Computed values

With HSE06, we obtain for triclinic C6H18MnN4Se3Sn (#2) a calculated E_g (direct) of 2.52 eV and a calculated SOC-corrected band gap of 2.51 eV.